Relaxed structures from a DFT study of interstitial C in MgZn3Se4 (P-43m)

They can include metastable forms and reference structures, such as a clean host or a free molecule. Learned potentials proposed many of the starting structures, and made any amorphous part.

A periodic cell (CMg6Se24Zn18, charge +2), relaxed in r2SCAN with forces of up to 0.14 eV/Å left:
49
Lattice="-5.7376 -5.7376 5.7376 -5.7376 5.7376 5.7376 -5.7376 0 -11.4751" pbc="T T T"
Se -7.253 -1.426 -9.932
Se -10.102 -1.555 -7.104
Se -7.547 1.343 -7.056
Zn -8.372 -2.69 -5.857
Mg -5.651 0.1 -5.86
Zn -8.841 2.902 -5.657
Mg -11.54 -5.599 -5.571
Se -7.013 -1.428 -4.334
Se -10.107 1.419 -4.193
Se -9.711 -4.078 -4.054
Zn -8.367 0.137 -3.093
Zn -12.45 -2.857 -2.857
C -10.523 -2.871 -2.87
Zn -2.851 -0.017 -2.859
Zn -11.517 2.899 -2.841
Se -9.669 -1.684 -1.688
Se -4.253 -1.475 -1.491
Se -12.939 1.419 -1.471
Se -7.181 1.487 -1.501
Se -9.961 4.29 -1.529
Mg -11.409 -0.121 -0.136
Mg -5.734 -0.014 -0.036
Zn -8.594 2.876 -0.022
Zn -8.326 -3.061 0.134
Se -12.927 -1.526 1.35
Se -9.983 1.39 1.345
Se -9.962 -4.264 1.438
Se -7.192 -1.431 1.484
Se -4.365 1.468 1.505
Se -7.221 4.264 1.465
Zn -11.467 -2.879 2.802
Zn -11.339 2.823 2.807
Zn -5.825 -2.882 2.915
Zn -3.09 -0.103 2.872
Zn -8.619 0.016 2.867
Zn -5.807 2.887 2.921
Zn -14.042 -0.154 3.001
Se -10.067 -1.461 4.178
Se -7.261 -4.259 4.329
Se -12.758 1.429 4.271
Se -7.24 1.462 4.301
Se -4.413 4.367 4.383
Zn -8.809 -2.917 5.656
Zn -8.599 2.903 5.746
Mg -11.382 -0.06 5.813
Mg -5.827 -0.034 5.787
Se -7.595 -1.329 7.112
Se -10.069 1.574 7.226
Zn -8.825 0.108 8.687

A periodic cell (CMg6Se24Zn18), relaxed in r2SCAN:
49
Lattice="-5.7376 -5.7376 5.7376 -5.7376 5.7376 5.7376 -5.7376 0 -11.4751" pbc="T T T"
Se -7.268 -1.44 -9.919
Se -10.115 -1.586 -7.076
Se -7.712 1.325 -7.074
Mg -5.246 0.807 -6.553
Zn -8.435 -2.73 -5.651
Zn -8.848 2.892 -5.629
Mg -11.498 -5.577 -5.5
Se -6.916 -1.291 -4.479
Se -10.12 1.426 -4.157
Se -9.745 -4.153 -4.043
Zn -8.425 -0.041 -3.074
Zn -5.71 2.803 -2.955
Zn -2.889 -0.053 -2.871
Zn -12.33 -2.885 -2.825
Zn -11.538 2.879 -2.775
C -10.508 -3.371 -2.343
Se -9.674 -1.682 -1.62
Se -9.941 4.306 -1.552
Se -4.291 -1.501 -1.491
Se -7.213 1.466 -1.532
Se -12.961 1.418 -1.4
Mg -11.343 -0.156 -0.19
Mg -5.768 -0.005 -0.055
Zn -8.615 2.873 -0.045
Zn -8.363 -2.904 0.085
Se -12.855 -1.57 1.31
Se -9.907 -4.259 1.424
Se -10.002 1.402 1.354
Se -4.396 1.475 1.482
Se -7.216 4.261 1.45
Se -7.142 -1.417 1.553
Zn -11.482 2.891 2.72
Zn -14.097 -0.129 2.821
Zn -3.146 -0.131 2.871
Zn -8.639 0.026 2.866
Zn -5.801 2.909 2.928
Zn -5.836 -2.914 2.973
Se -10.068 -1.473 4.197
Se -12.802 1.44 4.231
Se -7.25 1.477 4.309
Se -7.285 -4.307 4.36
Se -4.421 4.38 4.399
Zn -8.782 -2.897 5.693
Mg -11.432 -0.018 5.757
Mg -5.806 -0.014 5.794
Zn -8.635 2.9 5.768
Se -7.524 -1.353 7.15
Se -10.085 1.536 7.249
Zn -8.776 0.089 8.708

A periodic cell (CMg6Se24Zn18, atomic moments summing to 1.2 μB), relaxed in r2SCAN with forces of up to 0.17 eV/Å left:
49
Lattice="-5.7376 -5.7376 5.7376 -5.7376 5.7376 5.7376 -5.7376 0 -11.4751" pbc="T T T"
Zn -8.614 0.061 -8.592
Se -7.265 1.57 -7.16
Zn -8.668 -2.794 -5.799
Mg -5.781 0.015 -5.801
Zn -8.674 3.13 -5.763
Se -10.138 -4.148 -4.357
Se -7.254 -1.437 -4.316
Se -9.997 1.557 -4.317
Se -12.913 -1.383 -4.247
Zn -5.78 -2.868 -2.929
Zn -2.824 -0.054 -2.93
Zn -8.667 0.017 -2.921
Zn -11.519 2.879 -2.916
Zn -11.524 -2.816 -2.824
Zn -5.367 2.456 -2.521
Se -7.325 -4.242 -1.583
Se -10.033 4.306 -1.571
Se -4.294 -1.454 -1.542
Se -10.087 -1.391 -1.453
Se -13.051 1.528 -1.544
Se -7.233 1.395 -1.431
Zn -8.624 -2.814 -0.069
Mg -0.041 0.004 -0.051
Zn -8.661 2.907 -0.063
Mg -5.737 -0.058 0.019
Mg -11.736 -0.006 -0.034
C -13.541 -1.144 1.029
Se -9.951 -4.335 1.398
Se -1.512 -1.427 1.448
Se -10.072 1.498 1.361
Se -4.26 1.466 1.428
Se -7.206 4.265 1.36
Se -7.253 -1.473 1.462
Se -12.138 -1.277 2.207
Zn -14.498 -0.004 2.581
Zn -5.769 -2.872 2.836
Zn -8.673 0.028 2.804
Zn -5.787 2.85 2.769
Se -7.225 -4.279 4.225
Se -4.328 -1.413 4.212
Se -7.261 1.506 4.207
Se -9.848 -1.495 4.395
Mg -11.534 0.029 5.602
Mg -5.753 0.087 5.697
Zn -8.639 2.917 5.693
Zn -8.467 -2.885 5.825
Se -10.079 1.507 7.106
Zn -8.709 0.043 8.524
Se -10.13 -1.426 9.866

A periodic cell (CMg6Se24Zn18, charge -2), relaxed in r2SCAN with forces of up to 0.11 eV/Å left:
49
Lattice="-5.7376 -5.7376 5.7376 -5.7376 5.7376 5.7376 -5.7376 0 -11.4751" pbc="T T T"
Zn -8.474 0.148 -8.726
Se -7.109 1.557 -7.294
Zn -9.116 -2.612 -5.76
Zn -8.559 2.879 -5.756
Mg -11.282 -5.369 -5.674
Mg -5.866 0.013 -5.706
C -10.324 -3.743 -4.742
Se -4.242 1.371 -4.268
Se -10.009 1.496 -4.285
Se -7.339 -1.435 -4.233
Zn -11.156 -2.905 -3.2
Zn -11.494 2.933 -2.953
Zn -5.885 -2.855 -2.855
Zn -2.837 -0.024 -2.854
Zn -8.72 -0.025 -2.772
Zn -14.322 0.075 -2.845
Zn -5.598 2.657 -2.723
Se -13.061 1.729 -1.564
Se -4.318 -1.442 -1.478
Se -10.228 -1.349 -1.375
Se -7.25 1.418 -1.362
Se -7.232 -4.216 -1.281
Se -10.08 4.174 -1.299
Zn -8.787 -2.763 0.001
Mg -5.738 -0.006 0.062
Mg -11.992 0.152 0.15
Zn -8.684 2.774 0.124
Se -1.363 -1.312 1.342
Se -14.672 0.592 1.263
Se -4.243 1.553 1.39
Se -7.309 -1.422 1.467
Se -10.17 1.429 1.53
Se -7.208 4.233 1.481
Se -12.767 -1.806 1.62
Zn -5.776 -2.79 2.83
Zn -8.678 0.038 2.898
Zn -5.668 2.9 2.878
Zn -14.108 -0.355 3.275
Se -4.354 -1.172 4.019
Se -7.225 -4.213 4.208
Se -7.244 1.54 4.239
Se -10.028 -1.441 4.321
Zn -8.528 -2.773 5.73
Mg -5.775 0.072 5.713
Zn -8.573 2.981 5.728
Mg -11.463 0.041 5.829
Se -7.21 -1.365 7.205
Se -9.988 1.568 7.2
Se -10.011 -1.421 10.004

A periodic cell (CMg6Se24Zn18, charge -1, atomic moments summing to 0.6 μB), relaxed in r2SCAN with forces of up to 0.13 eV/Å left:
49
Lattice="-5.7376 -5.7376 5.7376 -5.7376 5.7376 5.7376 -5.7376 0 -11.4751" pbc="T T T"
Se -7.134 1.546 -7.281
Zn -9.025 -2.643 -5.832
Zn -8.568 2.903 -5.761
Mg -11.312 -5.404 -5.654
Mg -5.843 0.022 -5.695
C -10.249 -3.646 -4.628
Se -7.345 -1.451 -4.267
Se -4.237 1.395 -4.257
Se -10.005 1.525 -4.277
Zn -11.344 -2.91 -3.16
Zn -5.869 -2.868 -2.882
Zn -11.518 2.921 -2.922
Zn -8.689 -0.002 -2.813
Zn -2.831 -0.014 -2.832
Zn -14.348 0.083 -2.838
Zn -5.628 2.688 -2.747
Se -10.159 -1.427 -1.462
Se -4.323 -1.446 -1.491
Se -13.043 1.67 -1.506
Se -7.252 1.43 -1.384
Se -7.229 -4.254 -1.341
Se -10.1 4.144 -1.275
Zn -8.738 -2.805 -0.013
Mg -5.737 0.005 0.045
Mg -11.756 0.055 0.03
Zn -8.647 2.784 0.139
Se -14.79 0.627 1.306
Se -7.304 -1.419 1.449
Se -1.384 -1.313 1.381
Se -4.254 1.559 1.402
Se -10.135 1.423 1.515
Se -7.197 4.261 1.494
Se -12.779 -1.718 1.585
Zn -5.79 -2.782 2.815
Zn -2.79 0.137 2.77
Zn -8.665 0.031 2.898
Zn -5.687 2.9 2.888
Zn -14.148 -0.403 3.299
Se -4.373 -1.198 4.051
Se -7.247 1.543 4.247
Se -7.193 -4.2 4.255
Se -10.035 -1.439 4.305
Zn -8.563 -2.764 5.728
Mg -5.777 0.099 5.726
Zn -8.582 2.984 5.725
Mg -11.451 0.048 5.819
Se -7.24 -1.343 7.197
Se -9.991 1.578 7.208
Se -10.025 -1.406 10.014

A periodic cell (CMg6Se24Zn18, charge +1, atomic moments summing to 0.5 μB), relaxed in r2SCAN with forces of up to 0.20 eV/Å left:
49
Lattice="-5.7376 -5.7376 5.7376 -5.7376 5.7376 5.7376 -5.7376 0 -11.4751" pbc="T T T"
Se -7.239 -1.422 -9.944
Se -10.098 -1.555 -7.095
Se -7.578 1.332 -7.068
Mg -5.651 0.126 -5.883
Zn -8.421 -2.779 -5.789
Zn -8.821 2.899 -5.653
Mg -11.504 -5.559 -5.531
Se -7.01 -1.406 -4.366
Se -10.088 1.423 -4.191
Se -9.685 -4.11 -4.082
Zn -8.415 0.066 -3.021
Zn -12.409 -2.856 -2.856
C -10.499 -2.876 -2.855
Zn -2.86 -0.031 -2.862
Zn -11.509 2.891 -2.833
Se -9.64 -1.646 -1.648
Se -4.264 -1.485 -1.49
Se -12.92 1.409 -1.471
Se -7.168 1.498 -1.508
Se -9.953 4.293 -1.522
Mg -11.373 -0.145 -0.167
Mg -5.747 -0.013 -0.038
Zn -8.589 2.875 -0.029
Zn -8.384 -2.989 0.067
Se -12.904 -1.518 1.344
Se -9.987 1.397 1.346
Se -9.94 -4.27 1.434
Se -7.186 -1.432 1.497
Se -4.378 1.468 1.504
Se -7.209 4.265 1.464
Zn -11.459 -2.889 2.778
Zn -11.385 2.833 2.789
Zn -5.827 -2.878 2.932
Zn -14.106 -0.092 2.926
Zn -3.095 -0.114 2.87
Zn -8.617 0.026 2.861
Zn -5.807 2.892 2.937
Se -10.068 -1.459 4.176
Se -7.263 -4.28 4.332
Se -12.763 1.427 4.266
Se -7.236 1.455 4.315
Se -4.42 4.378 4.4
Zn -8.809 -2.924 5.654
Mg -11.392 -0.045 5.798
Mg -5.816 -0.044 5.815
Zn -8.601 2.902 5.754
Se -7.617 -1.328 7.101
Se -10.074 1.571 7.231
Zn -8.813 0.108 8.693

A periodic cell (CMg6Se24Zn18, charge +3, atomic moments summing to 0.6 μB), relaxed in r2SCAN with forces of up to 0.13 eV/Å left:
49
Lattice="-5.7376 -5.7376 5.7376 -5.7376 5.7376 5.7376 -5.7376 0 -11.4751" pbc="T T T"
Se -6.75 -0.901 -10.134
Zn -8.484 0.157 -8.615
Se -9.874 -1.323 -7.232
Se -7.187 1.588 -7.174
Zn -8.581 -2.829 -5.823
Mg -11.408 0.05 -5.693
Mg -5.842 0.03 -5.717
Zn -8.613 2.938 -5.708
C -11.635 -5.073 -5.134
Se -10.136 -4.234 -4.293
Se -7.245 -1.508 -4.241
Se -12.893 -1.401 -4.241
Se -9.949 1.511 -4.245
Zn -3.265 -0.27 -3.294
Zn -11.473 -2.728 -2.76
Zn -14.307 -0.009 -2.844
Zn -8.587 0.011 -2.838
Zn -11.236 2.897 -2.772
Se -12.918 1.568 -1.558
Se -7.247 -4.278 -1.484
Se -4.247 -1.478 -1.446
Se -9.96 -1.417 -1.4
Se -7.175 1.46 -1.433
Se -9.956 4.322 -1.327
Zn -8.585 -2.874 0.006
Mg -11.495 0.07 -0.015
Zn -8.585 2.793 0.035
Mg -5.824 -0.072 0.063
Se -4.183 1.379 1.338
Se -10.082 -4.197 1.466
Se -12.936 -1.414 1.477
Se -9.985 1.457 1.509
Se -7.181 -1.596 1.594
Se -7.145 4.232 1.569
Zn -11.523 2.804 2.832
Zn -5.393 2.769 2.78
Zn -11.511 -2.803 2.945
Zn -14.363 -0.069 2.887
Zn -8.591 -0.034 2.85
Zn -5.545 -2.79 2.976
Se -7.106 1.524 4.232
Se -9.945 -1.468 4.315
Mg -6.908 4.493 4.443
Se -6.781 -4.328 4.779
Zn -8.942 2.425 5.456
Mg -11.519 -0.018 5.721
Zn -8.546 -2.796 5.819
Se -10.042 1.423 7.26
Se -10.021 -1.434 10.008

A periodic cell (CMg6Se24Zn18), relaxed in r2SCAN:
49
Lattice="-5.7376 -5.7376 5.7376 -5.7376 5.7376 5.7376 -5.7376 0 -11.4751" pbc="T T T"
Se -7.174 1.53 -7.312
Se -9.979 4.214 -7.186
Zn -8.713 -3.223 -6.142
Mg -5.639 0.133 -5.876
Mg -11.338 -0.012 -5.725
Zn -8.582 2.797 -5.711
Mg -11.463 5.693 -5.738
Se -7.766 -1.208 -5.159
Se -9.954 -4.298 -4.315
Se -12.913 4.218 -4.265
Se -9.884 1.408 -4.163
Se -4.341 1.411 -4.153
C -7.187 -1.336 -3.422
Zn -11.417 -2.822 -2.952
Zn -11.417 2.825 -2.907
Zn -5.972 -2.753 -2.757
Zn -2.915 -0.069 -2.761
Zn -5.768 2.895 -2.787
Zn -8.358 0.017 -2.546
Se -12.853 1.268 -1.631
Se -10.003 4.242 -1.456
Se -7.28 -4.333 -1.383
Se -10.004 -1.501 -1.422
Se -4.287 -1.517 -1.358
Se -7.173 1.626 -1.223
Zn -8.696 -2.946 0.061
Mg -11.441 -0.016 0.053
Mg -5.733 -0.011 0.083
Zn -8.697 2.919 0.174
Se -12.931 -1.498 1.481
Se -7.313 -1.469 1.457
Se -4.243 1.475 1.5
Se -10.142 1.542 1.585
Se -7.224 4.283 1.564
Zn -5.855 -2.928 2.767
Zn -2.839 -0.038 2.838
Zn -14.327 -0.047 2.869
Zn -8.653 0.039 2.899
Zn -5.741 2.846 2.902
Se -4.359 -1.539 4.103
Se -7.211 -4.313 4.277
Se -9.997 -1.465 4.303
Se -7.166 1.424 4.301
Zn -8.594 -2.904 5.718
Mg -11.5 -0.045 5.77
Zn -8.584 2.8 5.763
Se -7.164 -1.496 7.114
Se -10.017 1.414 7.21
Zn -8.619 -0.141 8.523

A periodic cell (CMg6Se24Zn18, atomic moments summing to 1.2 μB), relaxed in r2SCAN with forces of up to 0.14 eV/Å left:
49
Lattice="-5.7376 -5.7376 5.7376 -5.7376 5.7376 5.7376 -5.7376 0 -11.4751" pbc="T T T"
Zn -8.581 -0.037 -8.63
Se -7.214 1.547 -7.301
Se -10.007 4.23 -7.173
Zn -8.877 -3.158 -6.054
Mg -5.606 0.154 -5.936
Mg -11.402 -0.013 -5.744
Zn -8.614 2.815 -5.701
Se -7.463 -1.375 -5.139
Se -10.027 -4.298 -4.26
Se -9.904 1.356 -4.195
Se -4.319 1.417 -4.189
Se -12.893 4.206 -4.227
C -7.038 -1.368 -3.357
Zn -11.495 -2.792 -2.934
Zn -11.401 2.791 -2.879
Zn -2.886 -0.046 -2.796
Zn -5.781 2.855 -2.82
Zn -5.812 -2.747 -2.635
Zn -8.442 -0.109 -2.62
Se -12.934 1.353 -1.555
Se -9.957 4.234 -1.486
Se -7.263 -4.321 -1.395
Se -10.064 -1.496 -1.411
Se -4.188 -1.481 -1.305
Se -7.2 1.536 -1.317
Zn -8.686 -2.925 0.036
Mg -11.481 0.024 0.06
Mg -5.727 -0.002 0.059
Zn -8.657 2.879 0.121
Se -7.305 -1.455 1.435
Se -12.935 -1.5 1.469
Se -4.249 1.476 1.496
Se -7.217 4.265 1.535
Se -10.124 1.555 1.576
Zn -5.854 -2.91 2.753
Zn -14.305 -0.036 2.855
Zn -8.659 0.035 2.877
Zn -5.74 2.849 2.899
Se -4.384 -1.512 4.104
Se -7.212 -4.287 4.276
Se -10.022 -1.474 4.266
Se -7.187 1.434 4.286
Zn -8.626 -2.886 5.71
Mg -5.76 5.699 5.746
Mg -11.499 -0.048 5.755
Zn -8.551 2.793 5.809
Se -7.216 -1.462 7.124
Se -10.028 1.416 7.209
Zn -8.635 -0.096 8.569

A periodic cell (CMg6Se24Zn18, charge -2), relaxed in r2SCAN with forces of up to 0.10 eV/Å left:
49
Lattice="-5.7376 -5.7376 5.7376 -5.7376 5.7376 5.7376 -5.7376 0 -11.4751" pbc="T T T"
Zn -8.647 -0.126 -8.506
Se -7.199 1.353 -7.138
Zn -8.647 -2.866 -5.734
Mg -5.663 -0.046 -5.693
Zn -8.676 2.757 -5.727
Mg -11.427 5.626 -5.722
Se -10.194 1.335 -4.399
Se -10.006 -4.299 -4.267
Se -7.257 -1.44 -4.291
Se -12.756 -1.644 -3.92
Zn -2.811 -0.079 -2.975
Zn -5.767 -2.862 -2.93
Zn -8.651 0.079 -2.919
Zn -11.477 2.809 -2.926
Zn -11.288 -2.987 -2.615
Se -7.118 1.535 -1.617
Se -10.009 4.298 -1.589
Se -7.229 -4.223 -1.518
Se -4.292 -1.454 -1.539
Se -13.026 1.485 -1.518
Se -9.909 -1.419 -1.37
Zn -8.501 2.943 -0.188
Mg -5.806 -0.015 -0.07
Mg -11.553 0.016 -0.048
Zn -8.529 -2.878 0.06
Se -10.09 1.689 1.183
Se -7.096 4.33 1.276
Se -12.982 -1.522 1.379
Se -9.966 -4.267 1.483
Se -7.217 -1.424 1.495
Se -4.308 1.288 1.551
Zn -9.065 0.011 2.622
Zn -5.754 -2.879 2.841
Zn -14.269 -0.006 2.792
Zn -5.756 2.909 2.778
Zn -11.177 -2.504 2.935
C -10.312 -0.97 3.744
Se -7.319 1.571 4.045
Se -7.113 -4.443 4.237
Se -4.257 4.203 4.233
Se -4.389 -1.497 4.352
Se -8.94 -1.278 5.167
Mg -11.288 -0.063 5.373
Mg -6.295 -0.204 5.562
Zn -8.628 2.847 5.662
Zn -8.325 -3.305 6.069
Se -10.049 1.477 7.152
Se -7.249 4.234 7.21
Zn -8.644 -0.057 8.521

A periodic cell (CMg6Se24Zn18, atomic moments summing to 1.2 μB), relaxed in r2SCAN with forces of up to 0.19 eV/Å left:
49
Lattice="-5.7376 -5.7376 5.7376 -5.7376 5.7376 5.7376 -5.7376 0 -11.4751" pbc="T T T"
Zn -8.592 -0.097 -8.567
Se -7.182 1.411 -7.208
Zn -8.651 2.788 -5.802
Mg -11.423 5.638 -5.754
Zn -8.615 -2.88 -5.736
Mg -5.701 0.001 -5.715
Se -10.023 -4.288 -4.296
Se -7.228 -1.445 -4.296
Se -10.058 1.443 -4.305
Se -12.781 -1.529 -4.089
Zn -5.763 -2.846 -2.92
Zn -8.589 0.049 -2.895
Zn -2.862 -0.03 -2.922
Zn -11.489 2.861 -2.895
Zn -11.33 -2.92 -2.725
Se -7.134 1.551 -1.552
Se -7.229 -4.263 -1.549
Se -4.271 -1.48 -1.518
Se -12.999 1.48 -1.527
Se -10.017 4.284 -1.52
Se -9.915 -1.438 -1.416
Mg -11.533 0.004 -0.08
Mg -5.761 -0.007 -0.065
Zn -8.584 2.888 -0.092
Zn -8.555 -2.905 0.019
Se -13.038 -1.47 1.328
Se -10.078 1.545 1.331
Se -7.181 4.286 1.36
Se -9.997 -4.232 1.491
Se -7.224 -1.452 1.473
Se -4.284 1.347 1.522
Zn -8.854 -0.041 2.694
Zn -11.443 -2.641 2.781
Zn -14.353 -0.02 2.793
Zn -5.776 2.869 2.811
Zn -5.733 -2.857 2.859
C -10.389 -1.187 3.664
Se -7.27 1.451 4.139
Se -7.133 -4.37 4.247
Se -4.263 4.212 4.194
Se -4.296 -1.493 4.297
Se -9.238 -1.311 5.087
Mg -11.462 -0.057 5.498
Mg -5.831 -0.011 5.692
Zn -8.622 2.813 5.682
Zn -8.214 -3.303 6.125
Se -10.083 1.47 7.15
Se -7.23 4.226 7.168
Zn -8.651 -0.006 8.54

A periodic cell (CMg6Se24Zn18, charge -1, atomic moments summing to 0.5 μB), relaxed in r2SCAN with forces of up to 0.12 eV/Å left:
49
Lattice="-5.7376 -5.7376 5.7376 -5.7376 5.7376 5.7376 -5.7376 0 -11.4751" pbc="T T T"
Zn -8.626 -0.133 -8.502
Se -7.194 1.382 -7.17
Zn -8.659 2.789 -5.771
Zn -8.637 -2.891 -5.732
Mg -5.676 -0.013 -5.7
Mg -11.443 5.636 -5.734
Se -10.135 1.396 -4.363
Se -10.017 -4.302 -4.276
Se -7.253 -1.438 -4.304
Se -12.787 -1.595 -3.995
Zn -5.749 -2.833 -2.955
Zn -2.828 -0.035 -2.952
Zn -8.628 0.069 -2.917
Zn -11.484 2.847 -2.909
Zn -11.315 -2.954 -2.673
Se -7.13 1.538 -1.576
Se -10.011 4.317 -1.572
Se -4.275 -1.463 -1.538
Se -13.006 1.479 -1.523
Se -9.893 -1.446 -1.402
Zn -8.531 2.96 -0.161
Mg -11.527 -0.001 -0.08
Mg -5.79 -0.032 -0.065
Zn -8.511 -2.914 0.032
Se -10.086 1.663 1.195
Se -7.117 4.326 1.306
Se -12.984 -1.504 1.356
Se -9.979 -4.233 1.489
Se -7.238 -1.435 1.484
Se -4.336 1.27 1.589
Zn -8.984 0.076 2.639
Zn -14.292 -0.01 2.773
Zn -5.794 2.883 2.805
Zn -5.772 -2.873 2.852
Zn -11.326 -2.579 2.923
C -10.216 -1.117 3.645
Se -7.323 1.515 4.105
Se -12.907 1.468 4.187
Se -4.277 4.21 4.216
Se -7.151 -4.394 4.267
Se -4.358 -1.517 4.34
Se -9.039 -1.319 5.123
Mg -11.31 -0.105 5.404
Mg -6.054 -0.09 5.655
Zn -8.653 2.832 5.691
Zn -8.37 -3.32 6.134
Se -10.085 1.461 7.155
Se -7.253 4.229 7.197
Zn -8.652 -0.024 8.545

A periodic cell (CMg6Se24Zn18, charge +3, atomic moments summing to 0.6 μB), relaxed in r2SCAN with forces of up to 0.12 eV/Å left:
49
Lattice="-5.7376 -5.7376 5.7376 -5.7376 5.7376 5.7376 -5.7376 0 -11.4751" pbc="T T T"
Zn -8.551 0.023 -8.626
Se -7.175 1.459 -7.205
Se -10.031 4.193 -7.149
Zn -8.954 -2.789 -5.766
Mg -5.624 0.05 -5.817
Zn -8.525 2.854 -5.753
Se -6.966 -1.778 -4.475
Se -10.014 -4.304 -4.294
Se -12.895 -1.5 -4.299
Se -9.993 1.508 -4.298
Se -12.925 4.272 -4.263
Zn -11.491 -2.934 -2.903
Zn -2.813 0.022 -2.877
Zn -11.319 3.06 -2.945
Zn -5.641 -2.823 -2.51
Zn -8.904 0.353 -2.549
Se -9.897 -1.571 -1.568
Se -9.86 4.413 -1.573
Se -7.155 -4.286 -1.435
Se -4.157 -1.4 -1.374
Se -7.148 1.49 -1.449
Se -12.649 1.776 -1.177
Mg -11.401 -0.257 -0.058
Zn -8.468 3.069 -0.116
Zn -8.567 -2.929 0.031
Mg -0.025 -0.004 -0.024
Mg -5.694 0.03 0.051
C -11.798 2.547 0.347
Se -10.26 1.774 1.186
Se -7.173 -1.498 1.43
Se -9.977 -4.28 1.477
Se -12.9 -1.502 1.461
Se -4.224 1.474 1.491
Se -7.155 4.282 1.508
Zn -11.432 -2.891 2.829
Zn -14.204 0.086 2.764
Zn -5.717 2.819 2.849
Zn -5.729 -2.886 2.88
Zn -8.308 -0.398 3.194
Se -4.325 -1.367 4.2
Se -7.253 1.472 4.223
Se -7.178 -4.256 4.254
Se -10.043 -1.52 4.323
Zn -8.582 -2.932 5.729
Mg -5.765 0.063 5.735
Mg -11.437 0.024 5.793
Zn -8.555 2.842 5.783
Se -9.941 1.47 7.273
Zn -8.929 -0.42 8.311

A periodic cell (CMg6Se24Zn18, charge +1, atomic moments summing to 0.5 μB), relaxed in r2SCAN with forces of up to 0.20 eV/Å left:
49
Lattice="-5.7376 -5.7376 5.7376 -5.7376 5.7376 5.7376 -5.7376 0 -11.4751" pbc="T T T"
Se -7.32 1.476 -7.187
Zn -8.881 2.769 -5.829
Zn -8.668 -2.851 -5.73
Mg -5.866 0.134 -5.606
Se -10.087 -4.245 -4.254
Se -10.222 1.432 -4.291
Se -12.928 -1.467 -4.216
Se -7.311 -1.435 -4.229
C -6.746 2.773 -3.005
Zn -8.887 -0.084 -2.935
Zn -2.685 -0.114 -2.916
Zn -11.541 -2.889 -2.81
Zn -11.609 2.831 -2.816
Se -7.555 1.626 -1.676
Se -4.266 -1.434 -1.579
Se -10.089 -1.526 -1.376
Se -13.013 1.397 -1.372
Se -10.248 4.33 -1.4
Mg -5.742 0.154 -0.241
Zn -8.429 -2.843 -0.125
Mg -0.031 -0.016 0.005
Zn -8.831 2.972 0.012
Mg -11.623 -0.148 0.13
Se -9.669 -4.402 1.295
Se -7.109 -1.359 1.311
Se -7.153 4.181 1.321
Se -10.064 1.411 1.424
Se -4.244 1.458 1.352
Se -1.513 -1.486 1.464
Se -13.353 -1.641 1.62
Zn -8.442 0.124 2.747
Zn -10.568 -2.85 2.824
Zn -5.705 -2.838 2.766
Zn -2.912 -0.022 2.831
Zn -11.479 2.891 2.785
Zn -5.678 2.859 2.755
Zn -14.58 0.059 3.004
Se -7.131 -4.271 4.193
Se -4.302 -1.47 4.238
Se -12.891 1.422 4.15
Se -7.16 1.572 4.203
Se -9.664 -1.33 4.321
Mg -11.435 -0.027 5.642
Mg -5.853 -0.043 5.653
Zn -8.635 2.903 5.678
Zn -8.439 -2.919 5.766
Se -10.007 1.469 7.132
Zn -8.633 0.015 8.581
Se -10.074 -1.437 9.936

A periodic cell (CMg6Se24Zn18, atomic moments summing to 1.1 μB), relaxed in r2SCAN:
49
Lattice="-5.7376 -5.7376 5.7376 -5.7376 5.7376 5.7376 -5.7376 0 -11.4751" pbc="T T T"
Mg -5.778 0.004 -11.421
Se -7.257 -1.415 -9.938
Se -7.244 1.506 -7.194
Zn -8.652 -2.833 -5.721
Mg -5.819 0.001 -5.733
Zn -8.646 2.889 -5.733
Se -10.048 -4.234 -4.264
Se -12.92 -1.454 -4.27
Se -4.351 1.442 -4.251
Se -10.066 1.521 -4.262
Se -7.308 -1.402 -4.243
Zn -8.658 0.086 -2.851
Zn -11.495 -2.841 -2.844
Zn -5.835 -2.728 -2.801
Zn -14.283 -0.037 -2.823
Zn -2.915 0 -2.842
Zn -11.523 2.898 -2.841
Se -7.263 1.589 -1.486
Se -10.058 4.333 -1.491
Se -15.759 -1.413 -1.43
Se -10.025 -1.431 -1.44
Se -4.368 -1.341 -1.388
Se -12.966 1.503 -1.429
Zn -8.784 -3.105 -0.183
Mg -11.471 0.067 0.049
Zn -8.668 2.957 0.006
Mg -5.874 0.188 0.102
Se -6.954 -2.146 1.196
Se -12.956 -1.459 1.427
Se -4.278 1.577 1.491
Se -10.139 1.674 1.489
Se -7.232 4.328 1.475
C -7.378 -0.41 1.581
Zn -14.382 -0.026 2.783
Zn -11.479 -2.794 2.867
Zn -2.916 0.067 2.875
Zn -8.632 0.332 2.88
Zn -5.757 2.951 2.892
Zn -5.567 -3.093 3.024
Se -9.934 -1.39 4.189
Se -12.957 1.381 4.174
Se -7.243 -4.287 4.32
Se -4.311 -1.427 4.272
Se -7.231 1.669 4.378
Zn -8.618 -2.798 5.73
Mg -11.457 -0.017 5.707
Mg -5.795 0.068 5.725
Zn -8.691 2.997 5.807
Se -9.923 1.376 7.214
